formula	symmetry	case	functional	result	expt.
BiIrO4	#15	-	DFT-r2SCAN	shear modulus 67 GPa; Young's modulus 166 GPa	-
kyanite (Al2SiO5)	-	(001) slab	r2SCAN+rVV10	ionization potential 7.46 eV	-
AgZn2InPo4	#121	-	DFT-HSE06	net magnetic moment 0.00 μB per atom	-
scheelite-type PbMoO4	-	-	r2SCANh, of the electrons alone, at long wavelengths	birefringence 0.077; refractive index 2.162	size of the birefringence = 0.122 (wulfenite, at 589 nm), refractive index = 2.36 (wulfenite, at 589 nm, mean index, natural mineral)